DFT results

## tetragonal Ba<sub>2</sub>Zn<sub>2</sub>Te<sub>3</sub>F<sub>2</sub> (I-4m2, No. 119)
r2SCAN results
magnetic moment: 0.0 μB/atom